First-principles data

Compound & Case & Theory & Rise of the C (at 4.67 fs) [Å] & Rise of the C (at 10.02 fs) [Å] & Rise of the C (at 16.2 fs) [Å] & Rise of the C (at 22.5 fs) [Å] & Rise of the C (at 28.93 fs) [Å] & Rise of the C (at 37.51 fs) [Å] \\
\hline
4H-SiC(0001) with one H on each top Si atom & recoil ejection of C from the surface, kick 50° from the outward normal at a random open azimuth to the C atom, which has 4 C-Si bonds to the surface and lies 2.10 Å below the highest atom, 0.98 nm² cell at 0 K, one trajectory after a recoil of 21.06 eV & r2SCAN molecular dynamics & 0.52 & 1.02 & 1.55 & 2.06 & 2.51 & 3.03 \\